Simulation summary

[GGA-PBE] Cr2AlNbS6 (space group #146): net magnetic moment μ = 0.40 μ_B/atom
[SevenNet-0 (machine-learned potential)] Cd10SSe9 (space group Cm), +1.5% shear strain between [010] and [100]: energy relative to the unstrained structure = 0.310 meV/atom, shear stress τ = 0.224 GPa
[LAK] NbOBrI, ultrathin sheet, +0.75% biaxial strain in its plane: IP = 5.82 eV
[SCAN] CdSe (space group #194): energy difference ΔE with respect to the wurtzite phase = 144.2 meV/atom
[GGA-PBEsol] Pt2ZnSe3 (space group P-3m1): mean atomic volume = 19.1 Å³ per atom
[LDA] ScPbPCl2 (space group #187): mean atomic volume = 32.2 Å³ per atom
[GGA-PBE] Be (space group #194), at 16 GPa: out-of-plane (c-axis) ρλ product = 24.71 10⁻¹⁶ Ω m²
[PET-OMat-S (machine-learned potential)] Ag11CuSn4 (space group #38), +1.6% biaxial strain in the (001) plane: mean atomic volume = 19.3 Å³ per atom
[GGA-PBE] MoRu3 (space group P-6m2), +3% uniaxial strain along [11-20], other dimensions held: mean NN distance = 2.689 Å, shortest Mo–X distance (X in the first shell) = 2.746 Å, longest Mo–neighbour distance in the first coordination sphere = 2.825 Å
[r²SCAN] HfZrTi2Se8 (space group C222): mean atomic volume = 25.0 Å³ per atom
[GW (G0W0 from PBE)] rutile SnO2 (space group #136), +2% biaxial strain in the (001) plane: calculated direct gap E_g,dir = 1.649 eV; vs expt.: unstrained SnO2 (tetragonal, P42/mnm): band gap 3.6 eV
[vdW-DF-C09] HfPtS4 (space group #10), -1% biaxial strain in the (100) plane: calculated direct gap E_g,dir = 0.763 eV
[GGA-PBE] LiCo6P4 (space group #187), -3% biaxial strain in the (11-20) plane, other dimensions held (remark: doubtful): energy relative to the unstrained structure = 31.98 meV/atom
[LDA] ordered GeSe0.25S0.75 (space group #221): mean atomic volume = 19.2 Å³ per atom
[GGA-PBE] NbSiAs (space group #129): density of states within about 0.2 eV of the Fermi energy = 0.209 states/eV per atom
[PBE+D3(BJ)] BiSbSe2 (space group P3m1), on the lattice of BiSbTe2: mean NN distance = 2.946 Å, mean first-shell distance at the Se site = 3.089 Å